First-principles data

TiAl (titanium aluminide) (C2/m), (001) face, thickness t = 17.3 Å by PET-MAD-S 1.6 (machine-learned potential) -> surface energy 2.7 J/m²
vanadium niobium selenide VNbSe4 (Cmmm), (100) face, thickness t = 4.3 Å by MACE-MPA-0 (machine-learned potential) -> surface energy 0.5 J/m²
Cs2ZrI6 (Fm-3m), (111) surface, 13.3 Å film by SCAN (remark: doubtful: it includes the strain energy of another functional's geometry) -> surface energy 0.1 J/m²
(100) Ga2AlP2As surface (I-4m2), thickness t = 7.8 Å by revPBE (remark: doubtful: it includes the strain energy of another functional's geometry) -> surface energy 0.6 J/m²
BeZnO2 (I-42d), (110) surface, 9.1 Å film by PBE -> surface energy 1.0 J/m²
(10-10) wurtzite beryllium oxide surface (P63mc), thickness t = 4.7 Å by SevenNet-0 (machine-learned potential) -> surface energy 0.7 J/m²
(110) sphalerite-type cadmium telluride surface, thickness t = 11.7 Å by PBE -> surface energy 0.2 J/m²
magnesium zinc oxide MgZn2O3 (Imm2), (010) face, thickness t = 9.8 Å by r2SCAN -> surface energy 1.2 J/m²